Computed values

Q: What does HSE06 on r²SCAN geometries give for an O atom (bonded to 1 In, 1 Ga and 2 Zn; 2.68 Å from the defect) at interstitial H (charge -1; as a hydroxyl; nearest metals In at 2.5 Å, Ga at 2.6 Å, In at 2.8 Å, In at 2.8 Å and Zn at 2.9 Å) in amorphous InGaZnO4 of low density (5.53 g/cm³) (remark: such values missed their lab check; a learned potential made the glass; it may ionize in a larger cell; metals trap two of the electrons, and in HSE06 such forms are almost never as stable as charge +1)?
A: The NQCC C_Q for ¹⁷O is 2.21 MHz.